Computed values

DFT (PBEsol) predicts that BaAgPb6 (P4/mmm) has a lowest Γ-point phonon frequency excluding acoustic modes (imaginary reported as negative) of 21.60 cm-1. PET-OMat-S (machine-learned potential) predicts that NbRu8 (I4/mmm) has a lowest Γ-point phonon frequency excluding acoustic modes (imaginary reported as negative) of 115.2 cm-1. DFT (PBEsol) gives Na2YAsO4 (P2/m) a lowest Γ-point phonon frequency excluding acoustic modes (imaginary reported as negative) of -265.9 cm-1, an average high-frequency dielectric constant of 4.804 and a static refractive index n(0) averaged over directions of 2.192. PET-OMAD-S (machine-learned potential) predicts that Pd6InSb (P4/mmm) has a lowest Γ-point phonon frequency excluding acoustic modes (imaginary reported as negative) of 68.44 cm-1. PET-OMat-S (machine-learned potential) predicts that Cu3Co4Si (I4/mmm) has a lowest Γ-point phonon frequency excluding acoustic modes (imaginary reported as negative) of 114.8 cm-1. SevenNet-0+D3(BJ) (machine-learned potential) predicts that KSbCl4 (C2/m) has a lowest Γ-point phonon frequency excluding acoustic modes (imaginary reported as negative) of -116.5 cm-1. r2SCAN meta-GGA gives LaCoIr (Imma) (pressure: 5 GPa) a lowest Γ-point phonon frequency excluding acoustic modes (imaginary reported as negative) of 71.81 cm-1. PET-OMat-S (machine-learned potential) predicts that BaSrZn4O6 (C2/m) has a lowest Γ-point phonon frequency excluding acoustic modes (imaginary reported as negative) of -174.3 cm-1.